Computed values

[VASP (HSE06 on PBE+U geometries)] Hg in Al12Ga18In6N36: luminescence energy E_lum = 1.89 eV, coefficient of radiative electron capture = 0.193 10⁻¹³ cm³/s